First-principles data

Cd(OH) → Cd + OH (gas phase); r²SCAN-D4//ωB97X-D3(BJ) (remark: not checked against measurements); ΔE_diss(0 K): 1.50 eV
Ir(CH2CHCH2)3 on CH3C-precovered Ir(111) (3.7 CH3C/nm²), A = 1.61 nm²; r²SCAN+rVV10//rev-vdW-DF2 (remark: the same calculation in rev-vdW-DF2 missed its lab check on clean surfaces); E_ads (negative if bound): -1.02 eV
gas-phase reaction Ru(C2H5)Cp(CO) + SiH3NHSiH3 → RuH(N(SiH3)2)(C2H5)Cp(CO), second reactant: a molecular model of an imide bridge; surface modeled: silicon nitride; ωB97X-D3(BJ); Hirshfeld partial charge on the Ru atom of the first reactant: 0.29 e; length of the hydrogen–nitrogen bond that reacts in the second reactant: 1.01 Å; Mayer bond order of the reacting H-N bond in the second reactant: 0.91
the gas-phase dissociative electron attachment e⁻ + Co(CO)3 → Co(CO)2⁻ + CO; B2GP-PLYP-D3(BJ)//ωB97X-D3(BJ) (remark: not checked against measurements; spin-contaminated; a ground state's spin is unsure); thermochemical threshold E_th(0 K): 0.77 eV
reaction ZrCp2* → Zr(Cp)* + (Cp)* on Si-terminated ZrSi2(021) (axes c < a < b); optB88-vdW//rev-vdW-DF2 (remark: this method puts whole depositions too far uphill); reaction energy with each species adsorbed separately: -0.16 eV
isolated Cu adatom at the A-type step (square microfacet) of Pt(111); PBEsol; first-neighbor distance to Pt at the foot of the step: 2.49 Å; Bader net atomic charge at the bottom of the step: 0.35 e; unsigned Hirshfeld atomic spin moment at the foot of the step: 0.00 Bohr magnetons
Ir/Cu(110) (single adatom); RPBE (remark: the same calculation in r2SCAN+rVV10 missed its lab check on barriers; the adatom is metastable, as it's lower once it enters or rearranges the surface); minimum activation energy for surface diffusion by hopping: 0.483 eV; adatom migration barrier for hopping in the second most favorable direction: 2.204 eV; energy barrier for the exchange mechanism with a surface atom: 0.242 eV
hydroxylated (0001) surface of α-quartz SiO2 with 9.7 geminal silanol groups nm⁻², etch step (*O)2Si(OH)2 + COF2(g) → (*O)2SiF(OH) + COF(OH)(g) (COF2 replacing OH), cell area 1.44 nm²; transition-state theory on ωB97M-V//r²SCAN+rVV10 (remark: r2SCAN+rVV10 missed its lab check on barriers); log10 of the rate in s⁻¹ at which a free site reacts over the barrier with the gas at 1 Torr, 25 °C: -15.4; log10 of the rate in s⁻¹ at which a free site reacts over the barrier with the gas at 1 Torr, 250 °C: -8.8; log10 of the rate in s⁻¹ at which a free site reacts over the barrier with the gas at 1 Torr, 600 °C: -5.1; log10 of the unimolecular rate constant in s⁻¹ at 25 °C, adsorbed state to transition state: -9.5; log10 of the unimolecular rate constant in s⁻¹ at 250 °C, adsorbed state to transition state: -1.0; log10 of the unimolecular rate constant in s⁻¹ at 600 °C, adsorbed state to transition state: 3.5
the gas-phase dissociation HOCl⁻ (in loosely held pieces) → OH + Cl⁻; ωB97M-V//ωB97X-D3(BJ) (remark: not checked against measurements); fragmentation energy at 0 K: 0.76 eV
gas-phase dissociative ionization e⁻ + InMe(SH) → In(SH) + CH3⁺ + 2 e⁻; B2GP-PLYP-D3(BJ)//ωB97X-D3(BJ) (remark: not checked against measurements); thermochemical threshold E_th(0 K): 10.50 eV
oxygen interstitial (O_i) in a-InGaZnO4 quenched at a rate of 3 K/ps, peroxide-type site, coordination in charge state 0: O_a (Ga 1.93 Å, Ga 1.94 Å), O_b (In 2.25 Å, Zn 2.38 Å); r2SCAN (remark: a learned potential made the glass; not checked against measurements, and a related check on crystals missed; a single hole may be bound too weakly; one site in one model); effective correlation energy U_eff: -0.08 eV
amorphous indium gallium zinc oxide with an atomic ratio of In:Ga:Zn = 4:2:3, In atom (neighbours O at 2.06, 2.16, 2.18 and 2.29 Å; nearest metal Zn at 3.00 Å; 2.11 Å from the defect) with the most spin in its sphere at an O vacancy (charge +1; the missing O was bonded to 3 In and 1 Zn; nearest metals Zn at 2.0 Å, In at 2.1 Å, In at 2.6 Å, In at 3.1 Å and Zn at 3.6 Å); r2SCAN (remark: a learned potential made the glass; it may ionize in a larger cell; this form is never the stable one in HSE06); local s spin magnetization inside the PAW sphere: 0.083 electrons; spin-up minus spin-down p occupancy of the atom's PAW sphere: 0.042 electrons; d-projected spin population within the atomic PAW sphere: 0.008 electrons
aqueous-phase ligand substitution step [HfF2(OH)4]²⁻ + HF ⇄ [HfF3(OH)3]²⁻ + H2O; r²SCAN-D4/SMD//B3LYP-D4 with 12 explicit outer waters (remark: not checked against measurements, and ωB97M-V/SMD's mean absolute error on binding constants is 1.8 log units); decadic logarithm of K_eq at 25 °C: 7.6
BC/θ-CuAl2(001) (Al-terminated); RPBE//rev-vdW-DF2 (remark: the same calculation in rev-vdW-DF2 missed its lab check); formation energy taking BH3(g), CH4(g) and H2(g) as reference states: 1.31 eV
GaAs (F-43m) with S on 6.25% of the As sites (1.4×10²¹ cm⁻³), periodic array of neutral dopants, at the undoped r2SCAN lattice, no spin-orbit coupling; HSE06 on r²SCAN geometries (remark: not checked against measurements; the Fermi level is uncertain; the sampled k-points may miss some valleys); height of the Fermi level above the conduction band bottom: 0.950 eV
SiMe2(NMe2)2 adsorbed on bare bixbyite Y2O3(111), molecular adsorption, coverage 0.52 nm⁻²; ωB97M-V//r²SCAN+rVV10 (remark: not checked against measurements); adsorption energy E_ads (negative = exothermic): -1.76 eV
GaN (gallium nitride), complex formed by a H interstitial defect and a Ga vacancy (H_{i}–V_{Ga}), charge +1, spin 3/2, about Cs symmetry, nucleus: N with 4 Ga at 1.94 to 1.96 Å, 2.99 Å from the atom with the most spin, mean of 4 alike; DD-PBE0 on HSE06 geometries (remark: a state with opposed spins is lower; the ground state is unsure); ¹⁴N isotropic hyperfine coupling constant: 1.36 MHz; b(¹⁴N) in A∥ = a + 2b: 0.89 MHz; e²Qq/h (¹⁴N): 0.22 MHz; ∫(ρ↑ − ρ↓) dV over the atom's Voronoi cell: 0.046 electrons
RP-phase Ba2HfO4, pseudomorphic (001) layer, equibiaxial strain 0%, crystal symmetry I4/mmm; r²SCAN+rVV10 (remark: not checked against measurements); VBM O fraction: 0.92; VBM Ba fraction: 0.05; proportion of the conduction band edge derived from barium states: 0.93; proportion of the conduction band edge derived from oxygen states: 0.07
Si-terminated bare CoSi2(111) surface (outermost trilayer Si-Co-Si), C atom (in C8H21N2Si; bonded to 3 H and C; one of 4 alike) of reacted SiH2(NEt2)2 (split into C8H21N2Si (on Co and Si) and H (on Co)), surface coverage 0.91 nm⁻²; PBEsol ΔSCF on r²SCAN+rVV10 geometries (remark: its lab check passed, but had no case like this; other products may be lower; the hole is probably overscreened in this small cell); Fermi-referenced C 1s XPS binding energy calibrated to a single measured peak: 285.19 eV
gas-phase reaction of RhCl(CO)2 with H2O giving the oxidative-addition product RhH(OH)Cl(CO)2; PW6B95-D3(BJ)//ωB97X-D3(BJ) (remark: the same calculation in ωB97M-V missed its lab check on transition metals' reaction enthalpies); Δ_rH(298 K): 41.8 kJ/mol
reaction Rh(Me-amd)* + H* → Rh* + HMe-amd* on Rh(111), HMe-amd: N,N'-dimethylacetamidine, Me-amd: N,N'-dimethylacetamidinate; r²SCAN+rVV10//rev-vdW-DF2 (remark: the same calculation in rev-vdW-DF2 missed its lab check; the saddle is only one stage's, and another may be higher; DFT didn't follow the whole path; the slab's lower magnetic state isn't used); E_a relative to separately adsorbed reactants: 0.77 eV
a free-standing (101) film of 8 cation layers cut from polar orthorhombic (Pca21) Hf0.5Zr0.5O2, polar axis c, Hf and Zr in alternate planes, at -3% biaxial strain, with 1 × (OH⁻ added on the positive face and H⁺ added on the negative face) per 35 Å² cell; r²SCAN on r²SCAN+rVV10 geometries (remark: not checked against measurements; sensitive to the arrangement of H); vacuum level step across the film (positive-polarization side minus negative-polarization side): 0.01 eV
zinc blende ZnO with Cd on 25% of the cation sites, stress-free, one quasi-random Zn36Cd12O48 cell; r²SCAN+rVV10; volume per cation: 25.28 Å^3
β-ZrF4(100), ligand transfer F* + AlCl(CH3)2 → Cl* + AlF(CH3)2, which hands Cl to a top Zr atom (originally bonded to 6 F; already with 1 Cl in place of as many F), 1.54 nm² cell; ωB97M-V//r²SCAN+rVV10 (remark: r2SCAN+rVV10 missed its lab check on barriers; a higher saddle may lie on the way; a lower path may exist); ΔE‡ relative to the adsorbed state: 0.59 eV; ΔE_TS (relative to the separated reactants): -1.18 eV; E_a,rev (from the adsorbed products): 0.47 eV; highest overall barrier between any state and a later state, with the desorption step counted: 2.17 eV
α-Al2O3 in R-3c, As on Al's site, in its lowest form at each charge; HSE06 (remark: not checked against measurements); V_rel (q = 0): 9.3 Å^3; biaxial strain coefficient of the formation energy, (001) plane, tensile strain positive, charge state q = 0: -277 meV/%; ∂E_form/∂ε for [100] uniaxial loading with free lateral relaxation, tensile strain positive, charge 0: -97 meV/%
amorphous GeO2, reaction Ge-O + HF → Ge-F + H-O of one molecule with one Ge-O bond, at one 1.77 Å bond picked for a low product, with the attacked Ge bonded to 4 O, and the leaving O to 2 Ge at an angle of 114° to the bond; r²SCAN+rVV10 (remark: barely checked against measurements; a learned potential made the glass; probably about 0.2 eV too low, to judge by coupled cluster on molecules); energy of the transition state with respect to the separated reactants (free molecule and glass): 0.03 eV; activation energy relative to the molecule's lowest-energy state next to the bond: 0.48 eV
bare Co(0001), reaction [C4H9S]* + HfCl4 → Cl* + [C4H9S]HfCl3 at a full inhibitor layer of butanethiol (bound by BuSH → C4H9S* + ½ H2; 6.1 per nm²), 1.47 nm² cell; optB88-vdW//r²SCAN+rVV10 (remark: not checked against measurements; a higher saddle may lie on the way; an inhibitor lifts off the surface, over an unknown barrier; an unconfirmed saddle); saddle-point energy relative to the isolated reactants: 1.55 eV; ΔE‡ (from the adsorbed state): 1.96 eV
amorphous indium gallium zinc oxide with an atomic ratio of In:Ga:Zn = 2:1:1, O atom (bonded to 1 In, 2 Ga and 1 Zn at 1.91 to 2.62 Å), pristine structure from quench run 6; HSE06 on r²SCAN geometries (remark: such values missed their lab check; a learned potential made the glass); ¹⁷O QCC (C_Q): 2.94 MHz
amorphous Si3N4 with 4.3 NH2 and 4.3 NH per nm², reaction RuCpEt(CO)2 → Ru(C5H5)Et(CO)* + CO (RuCpEt(CO)2 = dicarbonyl(cyclopentadienyl)(ethyl)ruthenium) at a full inhibitor layer of acetic acid (bound by AcOH + NH2* → C2H3O2* + NH3; 4.3 per nm²), 1.16 nm² cell, gas at 10 Pa; transition-state theory on optB88-vdW//r²SCAN+rVV10 (remark: not checked against measurements; a higher saddle may lie on the way; its edge-sharing tetrahedra may be unusually reactive; no saddle was found; one patch of a glass that a learned potential made; the products lie above the transition state; the slab has a lower form; with estimated vibrations); common logarithm of the net per-site reaction rate in s⁻¹ at 150 °C, competition from other reactions ignored: -27.2; common logarithm of the net per-site reaction rate in s⁻¹ at 250 °C, competition from other reactions ignored: -22.4; common logarithm of the net per-site reaction rate in s⁻¹ at 350 °C, competition from other reactions ignored: -19.2
ZrO2 (polar orthorhombic Pca2₁) doped with Al on 18.8% of the cation sublattice and charge-balanced by vacancies on 4.69% of O sites, fully relaxed, one Zr26Al6O61 special quasirandom structure (SQS), single-domain, x_1 along the long axis and x_3 along P, with P referenced to fluorite; r2SCAN (remark: not checked against measurements; the polar phase is strongly distorted; functionals disagree widely); 33 component of the piezoelectric stress tensor e: -0.55 C m⁻²
SiH3 adsorbed on the F-precovered (14.5 nm⁻²), Si-terminated (112) surface of tetragonal MoSi2, A = 1.24 nm²; optB88-vdW//rev-vdW-DF2 (remark: the same calculation in rev-vdW-DF2 missed its lab check on clean surfaces; the surface itself rearranges; the layer rearranges into a higher form than its reference, and a lower one may exist; an adsorbed state may be short-lived; the layer has a lower arrangement that the search missed; may include a further rebuilding of the surface); formation energy ΔE_f with respect to gaseous SiH4 and H2: -0.03 eV; E_ads − E_ads(clean surface), positive if weaker: 0.78 eV
ceria (CeO2) in Fm-3m, interstitial N; r²SCAN with HSE06 band edges (remark: a lower state may be missing; r2SCAN misplaces the host's 4f levels; a charge may not be stable; the carriers may be the host's own; the host's gap may be too narrow); trap level E_t − E_v (1-/3-): 3.59 eV; trap depth E_c − E_t (1-/3-): 0.04 eV